DFT results

Crystal	Symmetry	Theory	Result
SnPt$_5$P	P4/mmm	r2SCAN	computed band gap 0.00 eV
Sn$_4$Pd$_3$RhSr$_2$	P$\bar{4}$m2	r2SCAN	formation enthalpy -0.72 eV atom⁻¹
SrBi2Mo4O16	C2/c	r2SCAN	hole mass along the a-axis 1.2 mₑ; hole effective mass along the b axis 3.2 mₑ; hole effective mass along [001] 21 mₑ
GaY$_2$Si$_2$	C2/m	r2SCAN	ε″ (interband, 3 eV) 15; ε″ (interband, 5 eV) 9.4
NH$_4$PbCl$_3$	R3	r²SCAN shifted to the HSE06 gap + SOC	n$_o$(589 nm) 1.96; RI at 589 nm (along c) 2.05
ZnRhLaGe$_2$	I$\bar{4}$m2	r2SCAN	bulk modulus 108 GPa
Ti4IrSb2	I4/mcm	r2SCAN	magnitude of m$_s$(Ti) with SOC 0.45 Bohr magnetons
PtRhV$_2$	P4/mmm	r2SCAN	V 3d projected DOS at the Fermi level (states/eV per V atom) 1.06; Rh 4d projected DOS at the Fermi level (states/eV per Rh atom) 0.38; Pt 5d projected DOS at the Fermi level (states/eV per Pt atom) 0.19
PdAu14Sb	Amm2	r2SCAN	mean atomic volume 17.8 A^3/atom
ordered GeTe$_{0.5}$Se$_{0.5}$	R$\bar{3}$m	r2SCAN	avg. Bader charge (Ge) 0.58 e; avg. Bader charge (Te) -0.46 e; avg. Bader charge (Se) -0.70 e
ZnRb$_2$CsF$_6$	P2$_1$/c	r2SCAN	Zn local moment 0.27 Bohr magnetons
Hf$_6$CoN$_4$	Cmcm	r²SCAN + SOC	Co orbital magnetic moment (spin quantization axis along c) 0.049 Bohr magnetons; orbital moment per Co atom (M ∥ a) 0.039 Bohr magnetons
Pd$_3$Sr$_4$P	Pmm2	r2SCAN	average volume of strontium atoms by Bader partitioning 21.3 Å3; average volume of palladium atoms by Bader partitioning 33.9 Å3; average volume of phosphorus atoms by Bader partitioning 31.7 Å3
ReLi$_2$Cl$_6$	Pnnm	r2SCAN	mean atomic volume 21.8 A^3/atom
KSrCrBr6	P-31c	r²SCAN+U+rVV10	electron effective mass m* 20.00 mₑ
Zn$_3$ZrMg$_2$	P4/mmm	r2SCAN	principal component of the electric field gradient at the magnesium site -0.20 ×10²¹ V/m²; magnesium electric field gradient (EFG) asymmetry parameter 0.00; absolute value of eQV_zz/h at the magnesium nucleus 0.949 MHz; highest zero-field quadrupole resonance frequency of the Mg nuclei 0.285 MHz; principal component of the electric field gradient at the zirconium site 3.63 ×10²¹ V/m²; zirconium electric field gradient (EFG) asymmetry parameter 0.00
CaAgRb$_2$I$_5$	Cmc2$_1$	r²SCAN+rVV10	minimum Ag–I interatomic distance 2.76 Å; minimum Ca–I interatomic distance 3.09 Å; minimum Rb–I interatomic distance 3.55 Å
ZrCeBa$_2$S$_6$	P2$_1$/c	r²SCAN+rVV10 shifted to the HSE06 gap	refractive index extrapolated to infinite wavelength 2.59; optical dielectric constant 6.72; optical constant n at 589 nm 2.97; long-wavelength birefringence 0.011; birefringence at a wavelength of 589 nm 0.019; energy at which direct absorption first reaches 1 per micrometre 2.43 eV
Pt7Ge	Fm-3m	r2SCAN	11 component of the elastic stiffness tensor in Voigt notation 306 GPa; 12 component of the elastic stiffness tensor in Voigt notation 222 GPa; 44 component of the elastic stiffness tensor in Voigt notation 48.5 GPa
ordered La$_2$PTe$_{0.5}$S$_{0.5}$	P2/m	r²SCAN+rVV10	principal component of the electric field gradient at the tellurium site -1.35 ×10²¹ V/m²; tellurium electric field gradient (EFG) asymmetry parameter 0.97; principal component of the electric field gradient at the sulfur site -0.29 ×10²¹ V/m²; sulfur electric field gradient (EFG) asymmetry parameter 0.74; absolute value of eQV_zz/h at the sulfur nucleus 0.493 MHz; highest zero-field quadrupole resonance frequency of the S nuclei 0.268 MHz
TaRu3	Pnma	r2SCAN	worst-axis resistivity scaling figure of merit ρ$_0$ × λ 16.9 ×10⁻¹⁶ Ω m²
SnMg$_3$Te$_4$	I$\bar{4}$2m	HSE06	computed minimum direct energy gap 2.10 eV; computed E$_g$^SOC 1.40 eV; computed direct band gap with SOC 2.01 eV
V2GaN	R3m	r2SCAN	number of 3d electrons per vanadium atom in filled states 3.8; normalized first moment of the occupied V 3d projected density of states about E$_F$ -2.66 eV; number of 4s electrons per gallium atom in filled states 1.1; normalized first moment of the occupied Ga 4s projected density of states about E$_F$ -6.96 eV; number of 4p electrons per gallium atom in filled states 2.3; normalized first moment of the occupied Ga 4p projected density of states about E$_F$ -3.91 eV
C36 Zn$_2$Nb	P6$_3$/mmc	r2SCAN	absorption cross section per particle volume (C$_{abs}$/V) for a small sphere immersed in water, 400 to 700 nm 15 μm²/μm³; absorption cross section per particle volume (C$_{abs}$/V) for a small sphere immersed in water, 700 to 1350 nm 4.1 μm²/μm³